| formula | method | atomic charge of Co in the first reactant from Hirshfeld population analysis [e] | Si–H bond length (reacting bond, second reactant) [Å] | second-reactant Mayer bond order for the Si–H bond that undergoes reaction | Hirshfeld atomic charge q(Si) in the second reactant [e] |
|---|---|---|---|---|---|
| gas-phase oxidative addition of SiH$_2$Cl$_2$ to CoCl$_2$ to form CoH(SiHCl$_2$)Cl$_2$ | ωB97X-D3(BJ) | 0.44 | 1.47 | 0.94 | 0.35 |